With r2SCAN+SOC, we obtain for Sb substituting for Sn in In7Sn2 (P-31m) (1 in 6) a mean density of states in a window of roughly ±0.4 eV centred on EF of 0.466 states/eV per atom.
With HISS, we obtain for Mg2Ge (P31m) a mean density of states in a window of roughly ±0.4 eV centred on EF of 0.149 states/eV per atom.
Calculations on the neutral vanadium vacancy in Ti2VCN2 (I4/mmm) (periodic cell with 30 atoms) with r2SCAN yield a mean density of states in a window of roughly ±0.4 eV centred on EF of 0.281 states/eV per atom.
With HISS, we obtain for neutral antisite rhodium on the gold sublattice (14-fold site) in Ca4RhAu3 (R-3m) (periodic cell with 32 atoms) a mean density of states in a window of roughly ±0.4 eV centred on EF of 0.346 states/eV per atom.
Calculations on MgFeIr2 (Fm-3m) with r2SCAN+rVV10 yield a mean density of states in a window of roughly ±0.4 eV centred on EF of 0.490 states/eV per atom, a spin polarisation of the electronic states near the Fermi level of 38.77 % and a largest atomic spin magnetic moment of 3.378 μ_B.
Calculations on Ga4AlN4P (Imm2) with MS-PBEl yield a mean density of states in a window of roughly ±0.4 eV centred on EF of 0.047 states/eV per atom.
With TASK, we obtain for hafnium on the titanium site (site 1 of 2) in Ti4SnC2Se (P-6m2) (substituted fraction x = 1/16) a mean density of states in a window of roughly ±0.4 eV centred on EF of 0.399 states/eV per atom.
Calculations on BaAuSn (Imm2) with PBEsol yield a mean density of states in a window of roughly ±0.4 eV centred on EF of 0.401 states/eV per atom.
Calculations on lead on the aluminum site (next to 11 Al, 2 Cu, 1 Ir and 1 Ru) in RuIrCu2Al8 (C222) (substituted fraction x = 1/24) with optPBE-vdW yield a mean density of states in a window of roughly ±0.4 eV centred on EF of 0.391 states/eV per atom.
Calculations on arsenic on the silicon site (next to 3 Co and 1 Ni) in TaCoNiSi3 (R3m) (substituted fraction x = 1/12) with PBEsol yield a mean density of states in a window of roughly ±0.4 eV centred on EF of 0.350 states/eV per atom.
With r2SCAN, we obtain for platinum on the palladium site (site 1 of 7) in Mo3Pd13 (Amm2) (substituted fraction x = 1/26) a mean density of states in a window of roughly ±0.4 eV centred on EF of 0.851 states/eV per atom.
Calculations on BaPdN (P42/mmc) with mBEEF yield a mean density of states in a window of roughly ±0.4 eV centred on EF of 0.429 states/eV per atom.
With PBEsol, we obtain for Sc6Se5S (C2/m) a mean density of states in a window of roughly ±0.4 eV centred on EF of 0.391 states/eV per atom.
Calculations on Ca3Au8Si3 (P-1) with vdW-DF-C09 yield a mean density of states in a window of roughly ±0.4 eV centred on EF of 0.356 states/eV per atom.
With optB88-vdW, we obtain for selenium on the nitrogen site (site 6 of 6) in HfZr4NbN6 (P3m1) (substituted fraction x = 1/18) a mean density of states in a window of roughly ±0.4 eV centred on EF of 0.339 states/eV per atom.
With r2SCAN+SOC, we obtain for hafnium on the scandium site (next to 12 Al, 3 La and 1 Sc) in LaSc3Al8 (Cm) (substituted fraction x = 1/9) a mean density of states in a window of roughly ±0.4 eV centred on EF of 0.513 states/eV per atom.
With r2SCAN, we obtain for cadmium on the aluminum site in PdGa4Al (I4/mcm) (12.5% Cd-doped) a mean density of states in a window of roughly ±0.4 eV centred on EF of 0.243 states/eV per atom.
With HSE12s, we obtain for the neutral palladium vacancy (site 3 of 5) in WPd12In3 (P4/mmm) (periodic cell with 32 atoms) a mean density of states in a window of roughly ±0.4 eV centred on EF of 0.279 states/eV per atom.
Calculations on LaPdAs (Cmcm) with r2SCAN+SOC (remark: doubtful: the average over energy may be far from the value at the Fermi level itself, and can even change the other way) yield a mean density of states in a window of roughly ±0.4 eV centred on EF of 0.419 states/eV per atom.
Calculations on Ge substituting for Sn (site 1 of 3) in Ba2CuZn3Sn4 (C222) (1 in 12) with BEEF-vdW yield a mean density of states in a window of roughly ±0.4 eV centred on EF of 0.340 states/eV per atom.
Calculations on Rh substituting for Ir in ErIr2Si2 (I4/mmm) (10% Rh) with HISS yield a mean density of states in a window of roughly ±0.4 eV centred on EF of 0.213 states/eV per atom, a spin polarisation of the electronic states near the Fermi level of 0.98 %, a total spin magnetic moment of the cell of 14.99 μ_B and a largest atomic spin magnetic moment of 3.012 μ_B.
Calculations on lead on the copper site in T′-La2CuO4 (substituted fraction x = 1/5) with PBEsol yield a mean density of states in a window of roughly ±0.4 eV centred on EF of 0.111 states/eV per atom.
With r2SCAN, we obtain for Co2PdNiGe8 (C2) a mean density of states in a window of roughly ±0.4 eV centred on EF of 0.288 states/eV per atom and an energy of mixing ΔE_mix (reference states: Co3NiGe8 and Pd3NiGe8, both in space group C2) of 8.372 meV atom⁻¹.
Calculations on neutral oxygen in an interstitial position in Ta4CoAl (P4/mcc) (periodic cell with 24 atoms) with r2SCAN+rVV10 yield a mean density of states in a window of roughly ±0.4 eV centred on EF of 0.729 states/eV per atom.